crystal; functional; interface energy E_int [J/m^2]
YIn on Ge(111); r2SCAN meta-GGA; -0.29